Computed values

PBEsol gives rhenium atoms randomly occupying nickel lattice sites in nickel monoaluminide (Pm-3m) (defect-to-lattice-site ratio 11.8:100, corresponding to 24% of the nickel positions) a closest Re···Re contact of 2.50 Å, a closest Re···Ni contact of 2.82 Å, a closest Re···Al contact of 2.48 Å, a closest Ni···Ni contact of 2.74 Å, a closest Ni···Al contact of 2.37 Å and a closest Al···Al contact of 2.72 Å.